| formula | symmetry | theory | shear modulus (VRH average) [GPa] | Young's modulus (Voigt–Reuss–Hill average) [GPa] | ν (Hill average) | longitudinal acoustic velocity (polycrystalline average) [km/s] | polycrystalline transverse sound velocity [km/s] | elastic Debye temperature θD [K] |
|---|---|---|---|---|---|---|---|---|
| MnFe₂CoNi₈ | #25 | MEAM (force field) | 85.72 | 222.8 | 0.299 | 5.919 | 3.167 | 469.9 |